{"compound": "SiH4/Si-terminated TaSi2(10-12) with an Ta precoverage of 17.7 nm⁻²", "system": "1.53 nm² cell", "method": "rev-vdW-DF2", "remark": "an adsorbed state may be short-lived; it may split as it lands; the layer has a lower arrangement that the search missed", "nearest surface Ta distance from adsorbate Si [Å]": 2.59, "nearest surface Ta distance from adsorbate H [Å]": 1.90, "longest Si–H bond in the adsorbed species [Å]": 1.76}